Sr2C3 (Fdd2) by DFT-r2SCAN → bandgap (r2SCAN, SOC not included) 1.35 eV
SnAcRbS3 (P2_1/m) by DFT-r2SCAN → bandgap (r2SCAN, SOC not included) 1.38 eV
La(SH)2Br (P21/m) by DFT-r2SCAN → bandgap (r2SCAN, SOC not included) 2.98 eV
NaRbSiF6 (P312) by DFT-r2SCAN → bandgap (r2SCAN, SOC not included) 7.69 eV